HSE06 hybrid DFT predicts that BaSc₂Te₄ (space group #66) has a density of 4.436 g/cm³, a mean distance to the nearest neighbour of 2.910 Å, a lattice constant a of 7.376 Å, a lattice constant b of 12.22 Å, a lattice constant c of 12.25 Å and a mean distance from the Sc site to its 4 nearest neighbours of 2.800 Å.

r2SCAN meta-GGA predicts that B₇AlN₈ (space group #156) has a density of 3.463 g/cm³, a mean distance to the nearest neighbour of 1.573 Å, a lattice constant a of 2.617 Å, a lattice constant c of 17.35 Å and a mean distance from the B site to its 4 nearest neighbours of 1.591 Å.

r2SCAN meta-GGA predicts that MgY2ScP (space group P4/mmm) has a density of 3.266 g/cm³, a mean distance to the nearest neighbour of 2.786 Å, a lattice constant a of 5.347 Å, a lattice constant c of 4.944 Å and a mean distance from the P site to its 6 nearest neighbours of 2.606 Å.

r2SCAN meta-GGA predicts that Sn3C5 (space group P-43m) has a density of 6.668 g/cm³, a mean distance to the nearest neighbour of 1.861 Å, a lattice constant a of 4.697 Å and a mean distance from the C site to its 4 nearest neighbours of 1.977 Å.

r2SCAN meta-GGA gives NaLiCd₂I₆ (space group #8) a density of 4.380 g/cm³, a mean distance to the nearest neighbour of 2.841 Å, a lattice constant a of 19.60 Å, a lattice constant b of 4.534 Å, a lattice constant c of 8.879 Å and a β of the conventional cell of 102.4 °.

HSE06 hybrid DFT gives Ca2SrCl6 (space group P-62m) a density of 2.918 g/cm³, a mean distance to the nearest neighbour of 2.887 Å, a lattice constant a of 7.466 Å, a lattice constant c of 4.485 Å and a mean distance from the Cl site to its first shell of neighbours of 3.278 Å.

DFT (PBEsol) gives Hg₃SSeTe (space group #156) a density of 7.902 g/cm³, a mean distance to the nearest neighbour of 2.626 Å, a lattice constant a of 4.359 Å, a lattice constant c of 10.73 Å and a mean distance from the Hg site to its 4 nearest neighbours of 2.678 Å.

r2SCAN meta-GGA predicts that B6Sb5P (space group P31m) has a density of 5.799 g/cm³, a mean distance to the nearest neighbour of 2.133 Å, a lattice constant a of 6.251 Å, a lattice constant c of 5.963 Å, a mean distance from P to its 4 nearest neighbours of 1.991 Å and a mean distance from Sb to its 4 nearest neighbours of 2.270 Å.

r2SCAN meta-GGA predicts that W2MnCr3 (space group Amm2) has a density of 12.48 g/cm³, a mean distance to the nearest neighbour of 2.523 Å, a lattice constant a of 4.181 Å, a lattice constant b of 4.180 Å, a lattice constant c of 8.808 Å and a mean distance from the Mn site to its 14 nearest neighbours of 2.720 Å.

r2SCAN meta-GGA predicts that BaSi₄O₉ (space group #5) has a density of 4.110 g/cm³, a mean distance to the nearest neighbour of 1.708 Å, a lattice constant a of 7.087 Å, a lattice constant b of 11.32 Å, a lattice constant c of 4.319 Å and a β of the conventional cell of 113.3 °.

r2SCAN meta-GGA gives antiperovskite Ca₃AuN (uniaxial strain ∥ [001]: +1.2%) a density of 4.919 g/cm³, a mean distance to the nearest neighbour of 2.603 Å, a shortest distance from Ca to its first shell of neighbours of 2.397 Å, a longest distance from Ca to its first shell of neighbours of 2.432 Å and a mean transverse strain of -0.235 %.

r2SCAN meta-GGA gives Mg₂RuIn₃ (space group #166) a density of 6.519 g/cm³, a mean distance to the nearest neighbour of 2.868 Å, a lattice constant a of 5.799 Å, a lattice constant c of 12.97 Å and a mean distance from In to its 12 nearest neighbours of 3.060 Å.

r2SCAN meta-GGA gives LaZnGa (space group #44) a density of 6.743 g/cm³, a mean distance to the nearest neighbour of 2.787 Å, a lattice constant a of 4.627 Å, a lattice constant b of 7.683 Å, a lattice constant c of 7.592 Å and a mean distance from the La site to its first shell of neighbours of 3.368 Å.

DFT (PBEsol) predicts that ScAl₂Si₂ (space group #164) has a density of 2.840 g/cm³, a mean distance to the nearest neighbour of 2.537 Å, a lattice constant a of 4.119 Å, a lattice constant c of 6.173 Å and a mean distance from the Sc site to its 6 nearest neighbours of 2.806 Å.

r2SCAN meta-GGA gives W₆RhNi (space group #200) a density of 17.46 g/cm³, a mean distance to the nearest neighbour of 2.532 Å, a lattice constant a of 4.936 Å and a mean distance from the W site to its 14 nearest neighbours of 2.868 Å.

r2SCAN meta-GGA predicts that Y2InSe (space group R-3m) has a density of 5.790 g/cm³, a mean distance to the nearest neighbour of 2.951 Å, a lattice constant a of 3.982 Å, a lattice constant c of 23.28 Å and a mean distance from the Y site to its 3 nearest neighbours of 2.890 Å.

DFT (PBEsol) predicts that zinc blende MgS has a density of 2.077 g/cm³, a mean distance to the nearest neighbour of 2.446 Å, a lattice constant a of 5.649 Å and a mean distance from the Mg site to its 4 nearest neighbours of 2.446 Å. Experiment gives it a = 5.62 Å (zincblende). Experiment gives MgS (Fm-3m) a density of 2.68 g/cm³ (pycnometry).

r2SCAN meta-GGA gives CaPbF6 (space group R-3) a density of 4.438 g/cm³, a mean distance to the nearest neighbour of 2.094 Å and a mean distance from the Ca site to its 6 nearest neighbours of 2.254 Å.

r2SCAN meta-GGA predicts that Ba₂SrCu₃O₆ (space group #12) has a density of 6.212 g/cm³, a mean distance to the nearest neighbour of 2.145 Å, a lattice constant a of 9.313 Å, a lattice constant b of 5.585 Å, a lattice constant c of 6.682 Å and a β of the conventional cell of 93.38 °.

r2SCAN meta-GGA gives Ta2TiCo9 (space group P-3m1) a density of 11.33 g/cm³, a mean distance to the nearest neighbour of 2.518 Å, a lattice constant a of 5.065 Å, a lattice constant c of 6.202 Å, a mean distance from Ti to its 12 nearest neighbours of 2.523 Å and a mean distance from Ta to its 12 nearest neighbours of 2.537 Å.

DFT (PBEsol) predicts that LiF (biaxial ε_∥ = +0.8%, (110) plane) has a density of 2.653 g/cm³, a mean distance to the nearest neighbour of 2.006 Å, a shortest distance from Li to its first shell of neighbours of 2.006 Å, a longest distance from Li to its first shell of neighbours of 2.017 Å and a strain normal to the (110) plane of -0.372 %. Measurements on unstrained LiF (cubic, Fm-3m) find a density of 2.64 g/cm³ (298 K).

r2SCAN meta-GGA gives AuInSb2 (space group P4/mmm) a density of 8.884 g/cm³, a mean distance to the nearest neighbour of 3.075 Å, a lattice constant a of 3.726 Å, a lattice constant c of 7.474 Å and a mean distance from the Sb site to its 13 nearest neighbours of 3.369 Å.

DFT (PBEsol) gives Ag₅In (space group #189) a density of 10.46 g/cm³, a mean distance to the nearest neighbour of 2.894 Å, a lattice constant a of 5.023 Å, a lattice constant c of 4.756 Å and a mean distance from the Ag site to its 12 nearest neighbours of 2.903 Å.

r2SCAN meta-GGA gives K₂Na₂HfTe₄ (space group #21) a density of 3.563 g/cm³, a mean distance to the nearest neighbour of 3.021 Å, a lattice constant a of 7.037 Å, a lattice constant b of 14.97 Å, a lattice constant c of 7.193 Å and a mean distance from the K site to its 14 nearest neighbours of 4.276 Å.

r2SCAN meta-GGA gives Ba3Ca (space group Cmmm) a density of 3.183 g/cm³, a mean distance to the nearest neighbour of 4.135 Å, a lattice constant a of 5.144 Å, a lattice constant b of 6.770 Å, a lattice constant c of 13.54 Å and a mean distance from the Ca site to its 8 nearest neighbours of 4.174 Å.

r2SCAN meta-GGA gives BaAgCuZn (space group #160) a density of 6.365 g/cm³, a mean distance to the nearest neighbour of 2.768 Å, a lattice constant a of 4.464 Å, a lattice constant c of 16.97 Å and a mean distance from the Ag site to its 6 nearest neighbours of 2.680 Å.

r2SCAN meta-GGA gives Ga2Al2BP5 (space group R3m) a density of 3.187 g/cm³, a mean distance to the nearest neighbour of 2.242 Å, a lattice constant a of 3.747 Å, a lattice constant c of 46.16 Å and a mean distance from the P site to its first shell of neighbours of 2.297 Å.

HSE06 hybrid DFT gives Sr₂Y₂LiAgSe₆ (space group #38) a density of 5.128 g/cm³, a mean distance to the nearest neighbour of 2.696 Å, a lattice constant a of 10.69 Å, a lattice constant b of 4.166 Å, a lattice constant c of 13.69 Å and a mean distance from the Li site to its 4 nearest neighbours of 2.495 Å.

HSE06 hybrid DFT gives LiTl₂AlCl₆ (space group #225) a density of 4.545 g/cm³, a mean distance to the nearest neighbour of 2.589 Å, a lattice constant a of 9.858 Å and a mean distance from the Tl site to its 12 nearest neighbours of 3.488 Å.

r2SCAN meta-GGA predicts that CSi₂Ge₃ (space group #44) has a density of 4.430 g/cm³, a mean distance to the nearest neighbour of 2.141 Å, a lattice constant a of 3.681 Å, a lattice constant b of 11.12 Å, a lattice constant c of 5.240 Å and a mean distance from the C site to its 4 nearest neighbours of 2.068 Å.

DFT (PBEsol) predicts that ScNi₂Ge₂ (space group #139) has a density of 6.968 g/cm³, a mean distance to the nearest neighbour of 2.440 Å, a lattice constant a of 3.860 Å, a lattice constant c of 9.842 Å and a mean distance from the Ge site to its 5 nearest neighbours of 2.324 Å.

r2SCAN meta-GGA predicts that BaAg₂PtAu (space group #107) has a density of 10.66 g/cm³, a mean distance to the nearest neighbour of 2.826 Å, a lattice constant a of 4.320 Å, a lattice constant c of 12.43 Å and a mean distance from the Ag site to its 8 nearest neighbours of 2.929 Å.